formula	space group	case	method	remark	result
TiCu2Ge	P4/mmm	neutral B interstitial, 32-atom cell	r²SCAN+D3(BJ)-ATM	-	DOS within ~0.4 eV of E_F 0.460 states/eV per atom
tetragonal CoRuSc6	I4/mmm, no. 139	-	HSE06	-	net magnetization 0.38 μB per atom
tetragonal Ag3Pt2(001)	P4_2/m, no. 84	slab thickness = 8.0 Å	r2SCAN	-	average nearest-neighbor distance 2.769 Å; slab thickness between the outermost nuclei 6.168 Å; shortest nearest-neighbor distance 2.704 Å
triclinic PbSn3Li2Cl10	P1, no. 1	-	PBEsol	-	theoretical density 3.573 g cm⁻³; average nearest-neighbor distance 2.566 Å; cell parameter a 6.549 Å; unit-cell edge length b 7.838 Å; c-axis lattice parameter 9.687 Å; average distance from Sn to its 6 nearest neighbors 2.829 Å
tetragonal RuMnScSi2	I-4m2, no. 119	-	MS1	-	theoretical band gap 0.00 eV
hexagonal NiFe2Mn	P-6m2, no. 187	-	MEAM (force field)	-	wavenumber of the lowest-lying optical phonon at the Brillouin zone centre (negative if imaginary) 80.75 1/cm
Cs2CdPb	Cmcm	K substituting for Cs, 12.5% K	LDA	-	theoretical widest gap in the density of states around E_F 0.271 eV; theoretical HOMO-LUMO energy gap ΔE_HL 0.271 eV
Mo7RuN8	P3m1	neutral H interstitial, 32-atom cell, from the pure elements	HSE06	doubtful: it includes the strain energy of another functional's geometry	E_form 1.70 eV
cubic SmN	Fm-3m, no. 225	-	r²SCAN+SOC	doubtful: the cells may be in different spin or electronic states, so their differences needn't come from the stated change	DOS within ~0.4 eV of E_F 1.411 states/eV per atom
trigonal NiRu(11-20)	P3m1, no. 156	slab thickness = 6.6 Å	HSE06	-	theoretical band gap 0.00 eV
orthorhombic In2Pd(010)	Fddd, no. 70	slab thickness = 4.9 Å	r2SCAN	-	surface energy per unit area 0.84 J m⁻²
TaMoSi	P-62m	(10-10) surface, 17.9 Å film	v2-sregTM	-	workfunction 4.54 eV
InMg2N	-	slab cut parallel to the (11-20) plane, thickness t ≈ 8 Å (ordered-cell indices), Tl substitution at the outermost In sites	HSE06	-	workfunction 3.60 eV
orthorhombic Pd2Ba4TeS	Imma, no. 74	-	PBEsol	-	electron effective mass m* 0.57 m₀
Sn5TeSe5	P-1	neutral Sn vacancy (site 1 of 3), 33-atom cell, from the pure elements	r²SCAN+SOC	doubtful: it includes the strain energy of another functional's geometry	E_form 0.29 eV
TaWS3Se	Cm	Sb substituting for Ta, 16.7% Sb	r²SCAN+D3(BJ)	-	DOS within ~0.4 eV of E_F 0.290 states/eV per atom